We ran r2SCAN+SOC on electrons in ZrP2 (Pnma) (remark: The undoped crystal's own electrons and holes change the coefficient by 10 μV/K or more up to 10²¹ per cm³ at 300 K, up to 10²¹ at 600 K and up to 10²¹ at 900 K, and the second set's often at heavier doping and lower temperature too. Those values hang on the overlap, and on giving electrons and holes the same relaxation time. r2SCAN can close a real gap. HSE06 gives these bands no gap) and found that its maximum PF/τ at 300 K is 0.66 ×10¹⁰ W/(m K² s), its maximum PF/τ at 600 K is 3.8 ×10¹⁰ W/(m K² s) and its maximum PF/τ at 900 K is 9.1 ×10¹⁰ W/(m K² s). When holes in Li3AuO3 (P42/mnm) is calculated with r2SCAN+SOC, the maximum PF/τ at 300 K is 6.3 ×10¹⁰ W/(m K² s), the maximum PF/τ at 600 K is 7.5 ×10¹⁰ W/(m K² s) and the maximum PF/τ at 900 K is 7.7 ×10¹⁰ W/(m K² s). When holes in Cu2GeS3 (Imm2) is calculated with r2SCAN+SOC (remark: The undoped crystal's own electrons and holes change the coefficient by 10 μV/K or more up to 10²⁰ per cm³ at 300 K, up to 10²⁰ at 600 K and up to 10²¹ at 900 K, and the second set's often at heavier doping and lower temperature too. Those values, of which some even have their sign reversed, hang on the overlap, and on giving electrons and holes the same relaxation time. r2SCAN can close a real gap. HSE06 gives these bands a gap of 0.65 eV), the peak relaxation-time-normalized power factor at 300 K with S at least 100 μV K⁻¹ in absolute value is 7.3 ×10¹⁰ W/(m K² s). We ran r2SCAN+SOC on negative charge carriers (e⁻) in tetragonal BeCN2 (I-42d, tetragonal) and found that its maximum PF/τ at 300 K is 8.6 ×10¹⁰ W/(m K² s), its maximum PF/τ at 600 K is 28 ×10¹⁰ W/(m K² s) and its maximum PF/τ at 900 K is 44 ×10¹⁰ W/(m K² s). When hole transport in rhombohedral BaNb2V2O11 (barium niobium vanadium oxide) (R-3m, rhombohedral) is calculated with HSE06+SOC, the maximum PF/τ at 300 K is 9.5 ×10¹⁰ W/(m K² s), the maximum PF/τ at 600 K is 24 ×10¹⁰ W/(m K² s) and the maximum PF/τ at 900 K is 34 ×10¹⁰ W/(m K² s). When negative charge carriers (e⁻) in monoclinic zinc hydrogen sulfate (Zn(HSO4)2) (P21/c, monoclinic) is calculated with r2SCAN+SOC, the maximum PF/τ at 300 K is 3.1 ×10¹⁰ W/(m K² s), the maximum PF/τ at 600 K is 8.5 ×10¹⁰ W/(m K² s) and the maximum PF/τ at 900 K is 15 ×10¹⁰ W/(m K² s). We ran r2SCAN+SOC on hole transport in monoclinic Hf2ZrSe6 (hafnium zirconium selenide) (C2/m, monoclinic) (remark: The undoped crystal's own electrons and holes change the coefficient by 10 μV/K or more up to 10¹⁸ per cm³ at 600 K and up to 10¹⁹ at 900 K, and the second set's often at heavier doping and lower temperature too. Those values hang on the gap, and on giving electrons and holes the same relaxation time. r2SCAN usually makes a gap too narrow. HSE06 gives these bands a gap of 0.77 eV) and found that its maximum PF/τ at 300 K is 6.4 ×10¹⁰ W/(m K² s), its maximum PF/τ at 600 K is 20 ×10¹⁰ W/(m K² s) and its maximum PF/τ at 900 K is 34 ×10¹⁰ W/(m K² s). We ran r2SCAN+SOC on negative charge carriers (e⁻) in rhombohedral CoSc7Br12 (cobalt scandium bromide) (R-3, rhombohedral) (remark: The undoped crystal's own electrons and holes change the coefficient by 10 μV/K or more up to 10²⁰ per cm³ at 300 K, up to 10²¹ at 600 K and up to 10²¹ at 900 K, and the second set's often at heavier doping and lower temperature too. Those values, of which some even have their sign reversed, hang on the gap, and on giving electrons and holes the same relaxation time. r2SCAN usually makes a gap too narrow. HSE06 gives these bands a gap of 0.64 eV; The electrons are so heavy that they may hop rather than move in bands, which the calculation assumes) and found that its maximum PF/τ at 300 K is 3.1 ×10¹⁰ W/(m K² s) and its maximum PF/τ at 600 K is 0.73 ×10¹⁰ W/(m K² s). When negative charge carriers (e⁻) in LuAP perovskite is calculated with HSE06+SOC, the maximum PF/τ at 300 K is 2.9 ×10¹⁰ W/(m K² s), the maximum PF/τ at 600 K is 10 ×10¹⁰ W/(m K² s) and the maximum PF/τ at 900 K is 21 ×10¹⁰ W/(m K² s). We ran HSE06+SOC on electrons in SrInAs (Pnma) and found that its maximum PF/τ at 300 K is 4.0 ×10¹⁰ W/(m K² s), its maximum PF/τ at 600 K is 13 ×10¹⁰ W/(m K² s) and its maximum PF/τ at 900 K is 21 ×10¹⁰ W/(m K² s). We ran r2SCAN+SOC on hole transport in orthorhombic Bi3AsS6 (Cmc21, orthorhombic) (remark: The undoped crystal's own electrons and holes change the coefficient by 10 μV/K or more up to 10¹⁸ per cm³ at 900 K, and the second set's often at heavier doping and lower temperature too. Those values hang on the gap, and on giving electrons and holes the same relaxation time. r2SCAN usually makes a gap too narrow. HSE06 gives these bands a gap of 1.38 eV) and found that its maximum PF/τ at 300 K is 20 ×10¹⁰ W/(m K² s), its maximum PF/τ at 600 K is 28 ×10¹⁰ W/(m K² s) and its maximum PF/τ at 900 K is 31 ×10¹⁰ W/(m K² s). We ran HSE06+SOC on electrons in SrYCuSe2S (Cmcm) and found that its maximum PF/τ at 300 K is 3.3 ×10¹⁰ W/(m K² s), its maximum PF/τ at 600 K is 9.4 ×10¹⁰ W/(m K² s) and its maximum PF/τ at 900 K is 17 ×10¹⁰ W/(m K² s). We ran HSE06+SOC on hole transport in trigonal ScAgP2Se6 (P-31c, trigonal) and found that its maximum PF/τ at 300 K is 16 ×10¹⁰ W/(m K² s), its maximum PF/τ at 600 K is 22 ×10¹⁰ W/(m K² s) and its maximum PF/τ at 900 K is 28 ×10¹⁰ W/(m K² s). We ran r2SCAN+SOC on negative charge carriers (e⁻) in cubic thulium antimonide (TmSb) (Fm-3m, cubic) (remark: The undoped crystal's own electrons and holes change the coefficient by 10 μV/K or more up to 10²⁰ per cm³ at 300 K, up to 10²¹ at 600 K and up to 10²¹ at 900 K, and the second set's often at heavier doping and lower temperature too. Those values hang on the overlap, and on giving electrons and holes the same relaxation time. r2SCAN can close a real gap. In the DFT code and without spin-orbit coupling, HSE06 gives these bands no gap) and found that its maximum PF/τ at 300 K is 1.4 ×10¹⁰ W/(m K² s), its maximum PF/τ at 600 K is 5.4 ×10¹⁰ W/(m K² s) and its maximum PF/τ at 900 K is 12 ×10¹⁰ W/(m K² s). We ran HSE06+SOC on hole transport in monoclinic ScSe2 (scandium selenide) (C2/m, monoclinic) and found that its peak relaxation-time-normalized power factor at 300 K with S at least 100 μV K⁻¹ in absolute value is 14 ×10¹⁰ W/(m K² s). When hole transport in galena (lead sulfide) (Fm-3m, cubic) is calculated with r2SCAN+SOC (remark: The undoped crystal's own electrons and holes change the coefficient by 10 μV/K or more up to 10¹⁸ per cm³ at 300 K, up to 10¹⁹ at 600 K and up to 10¹⁹ at 900 K, and the second set's often at heavier doping and lower temperature too. Those values hang on the gap, and on giving electrons and holes the same relaxation time. r2SCAN usually makes a gap too narrow. HSE06 gives these bands a gap of 0.29 eV), the maximum PF/τ at 300 K is 14 ×10¹⁰ W/(m K² s), the maximum PF/τ at 600 K is 57 ×10¹⁰ W/(m K² s) and the maximum PF/τ at 900 K is 110 ×10¹⁰ W/(m K² s). We ran r2SCAN+SOC on hole transport in pyrite-type platinum dibismuthide (remark: The undoped crystal's own electrons and holes change the coefficient by 10 μV/K or more up to 10²¹ per cm³ at 300 K, up to 10²¹ at 600 K and up to 10²¹ at 900 K, and the second set's often at heavier doping and lower temperature too. Those values hang on the overlap, and on giving electrons and holes the same relaxation time. HSE06 gives these bands no gap) and found that its maximum PF/τ at 300 K is 6.6 ×10¹⁰ W/(m K² s), its maximum PF/τ at 600 K is 10 ×10¹⁰ W/(m K² s) and its maximum PF/τ at 900 K is 6.3 ×10¹⁰ W/(m K² s). When negative charge carriers (e⁻) in trigonal ZrSn2O6 (zirconium tin oxide) (P-31m, trigonal) is calculated with HSE06+SOC, the maximum PF/τ at 300 K is 17 ×10¹⁰ W/(m K² s), the maximum PF/τ at 600 K is 42 ×10¹⁰ W/(m K² s) and the maximum PF/τ at 900 K is 65 ×10¹⁰ W/(m K² s). We ran r2SCAN+SOC on hole transport in monoclinic tin sesquioxide (Sn2O3) (C2/m, monoclinic) and found that its maximum PF/τ at 300 K is 19 ×10¹⁰ W/(m K² s), its maximum PF/τ at 600 K is 37 ×10¹⁰ W/(m K² s) and its maximum PF/τ at 900 K is 48 ×10¹⁰ W/(m K² s). When electrons in CaAgVO4 (Pnma) is calculated with HSE06+SOC, the maximum PF/τ at 300 K is 8.4 ×10¹⁰ W/(m K² s), the maximum PF/τ at 600 K is 17 ×10¹⁰ W/(m K² s) and the maximum PF/τ at 900 K is 22 ×10¹⁰ W/(m K² s). When negative charge carriers (e⁻) in monoclinic palladium selenite (PdSeO3) (P21/m, monoclinic) is calculated with HSE06+SOC, the maximum PF/τ at 300 K is 10 ×10¹⁰ W/(m K² s), the maximum PF/τ at 600 K is 28 ×10¹⁰ W/(m K² s) and the maximum PF/τ at 900 K is 41 ×10¹⁰ W/(m K² s). When hole transport in cubic MgRbBO3 (P213, cubic) is calculated with r2SCAN+SOC (remark: The holes are so heavy that they may hop rather than move in bands, which the calculation assumes), the maximum PF/τ at 300 K is 17 ×10¹⁰ W/(m K² s), the maximum PF/τ at 600 K is 16 ×10¹⁰ W/(m K² s) and the maximum PF/τ at 900 K is 14 ×10¹⁰ W/(m K² s). We ran r2SCAN+SOC on negative charge carriers (e⁻) in tetragonal GaAgGeSe4 (I-4, tetragonal) and found that its maximum PF/τ at 300 K is 6.8 ×10¹⁰ W/(m K² s), its maximum PF/τ at 600 K is 21 ×10¹⁰ W/(m K² s) and its maximum PF/τ at 900 K is 32 ×10¹⁰ W/(m K² s). When hole transport in potassium nitrate-IV is calculated with r2SCAN+SOC (remark: The holes are so heavy that they may hop rather than move in bands, which the calculation assumes), the maximum PF/τ at 300 K is 7.4 ×10¹⁰ W/(m K² s), the maximum PF/τ at 600 K is 6.6 ×10¹⁰ W/(m K² s) and the maximum PF/τ at 900 K is 5.1 ×10¹⁰ W/(m K² s). We ran HSE06+SOC on negative charge carriers (e⁻) in tetragonal ScSnNbO6 (scandium tin niobium oxide) (P42nm, tetragonal) and found that its maximum PF/τ at 300 K is 5.4 ×10¹⁰ W/(m K² s), its maximum PF/τ at 600 K is 15 ×10¹⁰ W/(m K² s) and its maximum PF/τ at 900 K is 24 ×10¹⁰ W/(m K² s). We ran HSE06+SOC on hole transport in monoclinic HgCdSe2 (mercury cadmium selenide) (Cm, monoclinic) and found that its peak relaxation-time-normalized power factor at 300 K with S at least 100 μV K⁻¹ in absolute value is 5.9 ×10¹⁰ W/(m K² s) and its peak relaxation-time-normalized power factor at 600 K with S at least 100 μV K⁻¹ in absolute value is 23 ×10¹⁰ W/(m K² s). We ran r2SCAN+SOC on negative charge carriers (e⁻) in tetragonal Cu2La2O2TeSe (P4mm, tetragonal) and found that its peak relaxation-time-normalized power factor at 300 K with S at least 100 μV K⁻¹ in absolute value is 4.5 ×10¹⁰ W/(m K² s) and its peak relaxation-time-normalized power factor at 600 K with S at least 100 μV K⁻¹ in absolute value is 15 ×10¹⁰ W/(m K² s). When hole transport in tetragonal barium yttrium tantalate is calculated with r2SCAN+SOC, the maximum PF/τ at 300 K is 35 ×10¹⁰ W/(m K² s), the maximum PF/τ at 600 K is 58 ×10¹⁰ W/(m K² s) and the maximum PF/τ at 900 K is 68 ×10¹⁰ W/(m K² s). We ran HSE06+SOC on negative charge carriers (e⁻) in monoclinic Sr2LaTaO6 (strontium lanthanum tantalum oxide) (P21/c, monoclinic) and found that its peak relaxation-time-normalized power factor at 300 K with S at least 100 μV K⁻¹ in absolute value is 3.9 ×10¹⁰ W/(m K² s). We ran HSE06+SOC on hole transport in triclinic Sc2SiO7C (P-1, triclinic) (remark: The holes are so heavy that they may hop rather than move in bands, which the calculation assumes) and found that its maximum PF/τ at 300 K is 9.7 ×10¹⁰ W/(m K² s), its maximum PF/τ at 600 K is 11 ×10¹⁰ W/(m K² s) and its maximum PF/τ at 900 K is 11 ×10¹⁰ W/(m K² s). We ran HSE06+SOC on hole transport in triclinic C4H12F2Ga2N2O8P2 (P-1, triclinic) (remark: The holes are so heavy that they may hop rather than move in bands, which the calculation assumes) and found that its maximum PF/τ at 300 K is 9.4 ×10¹⁰ W/(m K² s), its maximum PF/τ at 600 K is 11 ×10¹⁰ W/(m K² s) and its maximum PF/τ at 900 K is 11 ×10¹⁰ W/(m K² s). We ran HSE06+SOC on negative charge carriers (e⁻) in orthorhombic ZnP (zinc phosphide) (Pbca, orthorhombic) and found that its maximum PF/τ at 300 K is 21 ×10¹⁰ W/(m K² s), its maximum PF/τ at 600 K is 55 ×10¹⁰ W/(m K² s) and its maximum PF/τ at 900 K is 93 ×10¹⁰ W/(m K² s).